Se2SrY (#166); r2SCAN+rVV10; elastic constant (C11) 115 GPa; elastic constant (C12) 31.1 GPa; elastic constant (C13) 47.4 GPa; elastic constant (C33) 103 GPa; elastic constant (C44) 57.8 GPa; elastic constant (C14) 22.6 GPa
MoNi6Zn (#25); DFT (r2SCAN); absorption of a small sphere in water (400 to 700 nm) 10 μm²/μm³; absorption of a small sphere in water (700 to 1350 nm) 3.0 μm²/μm³
AlRbTe2 (#140); r2SCAN+rVV10; band centre from the valence band top (filled shells, Te 5p) -1.54 eV
C11H13NO3 (#2); r2SCAN+rVV10; hole mass (at 29° from [111]) 6.1 m_e; hole mass (at 17° from [1−1−1]) 11 m_e
thulium sesquisulfide (#62); DFT (r2SCAN) (remark: 4f levels left out); energy above hull 29 meV/atom; density 7.00 g/cm³ [observed: density 6.83 g/cm³ (III, Sb2S3 type, single crystal, directly measured density)]
Ga2LaPd (#166); DFT (r2SCAN); mean Bader basin volume (La) 24.0 Å³; mean Bader basin volume (Pd) 22.7 Å³; mean Bader basin volume (Ga) 19.5 Å³
Cs3KO5Sb2 (#8); r2SCAN+rVV10; electron mass (at 9° from the normal to the bc plane) 0.58 m_e; electron mass (along b) 1.0 m_e; electron mass (at 9° from c) 5.2 m_e
Cu2AlTeSe2 (Cmc21); hybrid DFT (HSE06); computed band gap 0.00 eV
La4SeSnTe2 (#10); r2SCAN+rVV10; unscreened plasma energy of free electrons 3.31 eV; least unscreened plasma energy over polarisations 3.08 eV; lowest plasmon 10.96 eV; sunlight absorbed by an opaque piece 63 %; daylight through a 10 nm film 48 %; width of hyperbolic range 0.00 eV
Ti2NbRh3 (P4/mmm); DFT (r2SCAN); elastic constant (C11) 299 GPa; elastic constant (C12) 137 GPa; elastic constant (C13) 199 GPa; elastic constant (C33) 275 GPa; elastic constant (C44) 75.6 GPa; elastic constant (C66) 49.0 GPa
CaMnO2 (#59); r2SCAN+U; Neel temperature 29 K; mean field temperature 65 K; Curie Weiss temperature -111 K; magnon bandwidth 8.8 meV; fastest magnon speed 4.9 km/s
AgCN4H4 (P-1); r2SCAN+rVV10 shifted to the HSE06 gap; refractive index at 589 nm (at 4° from b) 1.74; refractive index at 589 nm (at 28° from c) 1.76; refractive index at 589 nm (nearly perpendicular to the bc plane) 2.44
Tm5Ru2O12 (C2/m); DFT (r2SCAN); distance to the next valence band of its spin 0.00 eV
F12In2OZr3 (#166); DFT (r2SCAN); computed band gap 3.42 eV
GaPt2SiSr (#129); DFT (r2SCAN); colour CIELAB (L*) 81; colour CIELAB (a*) 3; colour CIELAB (b*) 2; colour CIELAB (C*) 4
CeCs2O12W3 (#166); DFT (r2SCAN); electrons per atom (filled shells, Cs 5p) 6.0; band centre from the valence band top (filled shells, Cs 5p) -6.64 eV; electrons per atom (filled shells, Ce 5d) 1.4; band centre from the valence band top (filled shells, Ce 5d) -2.76 eV; electrons per atom (filled shells, Ce 4f) 0.9; band centre from the valence band top (filled shells, Ce 4f) -1.27 eV
CsMnSb (#129); r2SCAN+rVV10 shifted to the HSE06 gap; refractive index at 589 nm (across c) 3.79; refractive index at 589 nm (along c) 3.26
As2O9Zr2 (#64); DFT (r2SCAN); formation energy -2.45 eV per atom
Sr2OsN4 (P21/m); DFT (r2SCAN); formation energy -0.62 eV per atom
CsEuSe3Zn (#63); r2SCAN+rVV10; log moment slope with log volume 0.07; hydrostatic bulk modulus 24.0 GPa
Ru4Rh7Pt (P-1); DFT (r2SCAN); states at the Fermi level 1.14 per eV per atom
ZrCuInGa (Pmmm); DFT (r2SCAN); bulk modulus 111 GPa
Al3Gd3Ge2Os (#189); DFT (r2SCAN); quadrupole coupling size (Al) 13.1 MHz; highest NQR line (Al) 3.85 MHz; field gradient Vzz (Ge) -8.85 ×10²¹ V/m²; field gradient's asymmetry (Ge) 0.00; quadrupole coupling size (Ge) 41.9 MHz; highest NQR line (Ge) 6.99 MHz
Li3AtCl2 (Imm2); r2SCAN shifted to the HSE06 gap + spin-orbit coupling; onset of direct absorption at 1 per μm 3.91 eV; computed onset above band gap 0.13 eV; onset of direct absorption at 10 per μm 5.05 eV; direct absorption at 589 nm 0.00 per μm; efficiency of an ideal solar cell 0.5 μm thick by direct absorption 0.2 %